Calculated properties

monoclinic HfO$_2$, In$_{\mathrm{Hf}}$–Si$_{\mathrm{Hf}}$, charge 0, spin 1/2, about C1 symmetry, nucleus: Hf with 7 O at 2.05 to 2.23 Å, 3.1 Å from the atom with the most spin by PBEsol on HSE06 geometries (remark: a lower, rearranged state exists) → Voronoi atomic spin population ρ -0.003 electrons
(0001) surface of α-quartz SiO$_2$ bearing 9.7 geminal silanols per nm², band of the O-H stretch of hydrogen-bonded OH bonded to Si (the lower in wavenumber of 2 such; 2 modes per cell) at the reacting site before the step O-H* + SiMe3(NMe2) → O-SiMe3* + HNMe2, supercell cross-section 1.4 nm² by PBEsol (remark: such values missed their lab check in r2SCAN+rVV10) → harmonic vibrational frequency (intensity-weighted average) 3159 1/cm